Simulation summary

Task: estimate the PBEsol result for the 180° DW on (010) in o-Hf$_{0.5}$Zr$_{0.5}$O$_2$ (Pca21) (with the tetragonal pattern kept and the polar layers shifted by half a cell, cations ordered in planes that alternate along b) (remark: not checked against measurements).
Answer: γ$_{DW}$ 323.3 mJ/m², E$_m$ of the whole wall for one step, with O retained in its cation tetrahedron 78.3 mJ/m² and change in polarization across the wall, with oxygen staying in its cation tetrahedron 109.1 μC/cm2

Q: What does HSE06 on r2SCAN+rVV10 geometries give for w-GaN with a 180° domain wall on (31$\bar{4}$0) (array of kinks spaced 3.5 cells apart on an IDB*, wall moves as the kinks move, +4% equibiaxial strain in the (0001) plane) (remark: not checked against measurements)?
A: The γ$_{DW}$ is 271.6 mJ/m² and the domain-wall migration barrier per unit area is 116.6 mJ/m².

Q: What does HSE06 on r2SCAN+rVV10 geometries give for the 180° domain wall on (11-20) in wurtzite ZnO (the armchair inversion boundary, at +3% biaxial strain across the polar axis) (remark: not checked against measurements)?
A: The γ$_{DW}$ is 138.2 mJ/m² and the domain-wall migration barrier per unit area is 87.0 mJ/m².

Q: What does r2SCAN give for the (10$\bar{1}$0) 180° domain boundary of R3c LiTaO$_3$ (the X wall) (remark: not checked against measurements)?
A: The γ$_{DW}$ is 91.8 mJ/m², the domain-wall migration barrier per unit area is 13.0 mJ/m² and the ΔP across the domain wall is 121.7 μC/cm2.

Q: What does r2SCAN give for the 180° domain wall on (21-30) in wurtzite BeO (an IDB* with a kink every 2½ cells, whose step moves those kinks, at +2% biaxial strain across the polar axis) (remark: not checked against measurements)?
A: The γ$_{DW}$ is 221.7 mJ/m², the domain-wall migration barrier per unit area is 175.1 mJ/m² and the ΔP across the domain wall is 237.2 μC/cm2.

Q: What does PBEsol on r2SCAN+rVV10 geometries give for the (11$\bar{2}$0) 180° domain boundary of R3c LiNb$_{0.864}$Ta$_{0.136}$O$_3$ (the Y wall, one random arrangement of 220 sites) (remark: not checked against measurements)?
A: The γ$_{DW}$ is 131 mJ/m² and the mean domain-wall motion barrier (rigid planar wall, one step) is 30 mJ/m².

Q: What does HSE06 on r2SCAN+rVV10 geometries give for w-Al$_{0.630}$Sc$_{0.370}$N with a 180° domain wall on (10$\bar{1}$0) (inversion domain boundary of zigzag IDB* type, one randomly generated alloy arrangement with 216 sites) (remark: not checked against measurements)?
A: The γ$_{DW}$ is 152 mJ/m² and the mean domain-wall motion barrier (rigid planar wall, one step) is 308 mJ/m².

Task: estimate the r2SCAN result for the (011) boundary between two Pca21 ZrO$_2$ domains whose polarizations differ by 90° and meet head to tail (a twin that exchanges b and c, by the operation (-a,c,b)) (remark: not checked against measurements).
Answer: γ$_{DW}$ 524.2 mJ/m², E$_m$ of the whole wall for one step, with O retained in its cation tetrahedron 95.5 mJ/m² and change in polarization across the wall, with oxygen staying in its cation tetrahedron 73.1 μC/cm2